Computed values

* reconstructed hydroxylated (0001) surface of hexagonal La$_2$O$_3$, carrying OH groups, following adsorption of 0.8 HCl per nm², A = 1.20 nm² per surface cell: r²SCAN+rVV10 (remark: from a provisional projection) mean Cl-La ICOHP for added Cl bonded to 1 La -2.44 eV, ⟨ICOBI⟩(Cl–La), added Cl, CN_La = 1 0.39